[DFT (LDA)] ZrGeSi (F222) (remark: doubtful: it includes the strain energy of another functional's geometry): ΔHf = -0.63 eV per atom
[DFT-PBE] HfSnSi2O8 (Pm): ΔHf = -2.38 eV per atom
[DFT (LDA)] FeCoPtNi (Pmmm): ΔHf = -0.11 eV per atom
[PET-OMat-S (machine-learned potential)] InB6Sb7 (R3m): ΔHf = 0.39 eV per atom